DFT results

Formula; Space group; Case; Method; Lowest optical phonon frequency at Γ (imaginary shown as negative) [1/cm]
Cd₄HgZnTe₆; P3m1; -; MACE-MPA-0 (machine-learned potential); 16.93
Mg₂BeTe₃; Cc; -; DFT (PBEsol); 44.53
Sr₃Ga₂SnPb; Imm2; -; DFT (PBEsol); 37.99
MnNi₅; Cmmm; -; HSE06 hybrid DFT; 135.1
Na₂SrPbCl₆; R3; -; PET-OMat-S (machine-learned potential); 64.35
ordered Cd₁.₅Zn₀.₅SnO₃; C2; -; DFT (PBEsol); -66.33
RbScO₂; P6₃/mmc; at 1.5 GPa; HSE06 hybrid DFT; 69.99
LiVCoAl; F4̄3m; +2.4% biaxial strain in the (001) plane, other dimensions held; r2SCAN meta-GGA; 213.8